formula	space group	case	method	remark	result	measured
tungsten molybdenum vanadium oxide W2MoVO8	Cmm2, #35	-	PBEsol	-	average DOS within approximately ±0.4 eV of the Fermi level 0.403 states/eV per atom	-
BaGePRh2	-	(100)-oriented film, ca. 8 Å thick, outermost rhodium exchanged for ruthenium	PBEsol	-	average nearest-neighbor distance 2.493 angstrom; thickness t measured between outermost atomic centres 6.666 angstrom; nearest-neighbour distance from a substitution site to the rest of the slab 2.238 angstrom	-
BaFeP	P4/nmm	neutral Fe vacancy, 24-atom cell, from the pure elements	TM	doubtful: it includes the strain energy of another functional's geometry	formation enthalpy 1.8 eV	-
Pd4S	P-421c	-	r2SCAN	-	density 10.17 g/cm³; average nearest-neighbor distance 2.343 angstrom; lattice parameter a 5.154 angstrom; unit-cell edge length c 5.626 angstrom; S–neighbour distance averaged over the 8 closest atoms 2.418 angstrom	density = 10.27 g/cm³ (single crystal, 298 K), a = 5.115, c = 5.59 Å (tetragonal, Pd4Se type)
strontium platinum gallium antimonide Sr2Pt4Ga3Sb	P-4m2, #115	Sb_{Ga}^0 (4-fold site), 30-atom supercell, referenced to the pure elements	r²SCAN+rVV10	doubtful: it includes the strain energy of another functional's geometry	formation enthalpy 0.5 eV	-
intermetallic Ti3Rh(001) surface	Cmcm, #63	13.1 Å thick film	r2SCAN	-	specific surface energy 2.2 J/m²	-
Cl2Hg3Te2	I213, #199	As_{Te}, substituted fraction x = 1/8	rMS-RPBEl	doubtful: it includes the strain energy of another functional's geometry	ΔE_sub 1.0 eV	-
intermetallic Ca6Pd5Ag(010) surface	Cmmm, #65	14.9 Å thick film	HSE06	doubtful: it includes the strain energy of another functional's geometry	specific surface energy 0.7 J/m²	-
tantalum niobium vanadium nitride TaNb2VN4	P-6m2, #187	(11-20) surface, 5.8 Å thick film	HSE06	doubtful: this k-mesh is coarse for a metal	work function 4.0 eV	-
GeO6WZn	P-31c, #163	-	SevenNet-0 (machine-learned potential)	-	polycrystalline shear modulus in the Voigt-Reuss-Hill approximation 75.24 GPa; aggregate Young's modulus Y (VRH) 198.9 GPa; C11 285.6 GPa; C12 163.9 GPa; C13 130.5 GPa; C33 261.1 GPa	-
CN2O2Y2(11-20) surface	P-3m1, #164	7.4 Å thick film	HSE06	-	calculated bandgap energy 4.1 eV	-
intermetallic Au2InSn3	P-6m2, #187	Hg_{Au} (next to 1 Au, 1 In and 6 Sn), substituted fraction x = 1/12	HISS	-	average DOS within approximately ±0.4 eV of the Fermi level 0.380 states/eV per atom	-